First-principles data

- L12 Fe₃Ge: PBEsol (remark: doubtful) spin polarization around the Fermi energy -54.30 %
- AsPtSb (space group P2₁/c): r2SCAN+SOC (remark: doubtful: it includes the strain energy of another functional's geometry) heat of formation -0.51 eV/atom
- Sc6As2Te3Se (space group P-1), Cl substituting for Te (site 1 of 2), 1 in 9: BEEF-vdW density of states N(E) averaged over approximately E_F ± 0.4 eV 0.555 states/eV per atom
- SrPd6Si4 (space group P-6m2), neutral Pd vacancy (11-fold site), 33-atom cell: HSE06 density of states N(E) averaged over approximately E_F ± 0.4 eV 0.305 states/eV per atom
- Ag2AlF5 (space group Immm), (100) surface, 9.2 Å film: AM05 ionization potential (IP) 6.09 eV
- intermetallic Pt₃Al (space group P4/mbm), point defect Na_Al, 1 in 8: r2SCAN unit-cell parameter a 5.516 Å, c lattice constant 7.778 Å, avg. dopant–NN distance (10 neighbors) 2.805 Å, change in average atomic volume 0.322 %
- NbVMoSi2 (space group Cmmm): r2SCAN-L density of states N(E) averaged over approximately E_F ± 0.4 eV 0.711 states/eV per atom
- intermetallic Rh₆NiAl₅ (space group Cmmm), (010) surface, 18.8 Å film: HSE06 density of states N(E) averaged over approximately E_F ± 0.2 eV 0.163 states/eV per atom, spin polarization around the Fermi energy -3.63 %, maximum local spin moment 1.411 μB